DFT results

compound & symmetry & theory & volume [Å³/atom] \\
\hline
Cs$_6$Gd$_4$Hg$_{12}$Tl & Immm & PBE+U & 36.2 \\